DFT results

[r2SCAN] amorphous InGaZnO4 (cooled at 270 K/ps), O atom (bonded to 2 In and 1 Ga; 3.17 Å from the defect) at an O vacancy holding one H (charge +1; as H on metal; the missing O was bonded to 2 In and 2 Zn; nearest metals In at 1.9 Å, In at 2.4 Å, Zn at 2.8 Å, Zn at 2.8 Å and Zn at 3.0 Å) (remark: such values missed their lab check; a learned potential made the glass): quadrupole coupling C_Q of ¹⁷O = 5.93 MHz, field-gradient asymmetry η = 0.38
[ωB97M-V//PBE0-D3(BJ)] gas-phase reaction GaF3 + H2S → GaF2(SH) + HF (remark: not checked against measurements): reaction enthalpy at 298 K = -23.4 kJ/mol, Gibbs energy of reaction at 298 K and 1 bar = -24 kJ/mol, Gibbs energy of reaction at 500 K and 1 bar = -25 kJ/mol, Gibbs energy of reaction at 700 K and 1 bar = -27 kJ/mol
[r2SCAN + transition-state theory with r2SCAN vibrations] Zr_ad on Al/Zr-terminated ZrAl(001) (CrB prototype), bulk-terminated surface (remark: this method missed its lab check on pure metals' adatoms; its lowest form is Zr on Al's site plus Al adatom; a lower path may exist; may include the magnetism of the slab's underside; uses lower magnetic states in which it wasn't relaxed; this ideal face wouldn't be stable in equilibrium): log10 of the defect's own diffusion coefficient in cm²/s at 300 °C (across [100]) = -20.5
[PBEsol ΔSCF on r2SCAN+rVV10 geometries] bare RuAl(110) surface, C atom (bonded to H, C and 2 Co) of intact adsorbed dicobalt hexacarbonyl tert-butylacetylene, surface concentration Γ = 1.00 nm⁻² (remark: its lab check passed, but had no case like this; at best metastable, as a reacted form is lower): core-level C 1s binding energy (from the Fermi level, calibrated to one measured line) = 283.67 eV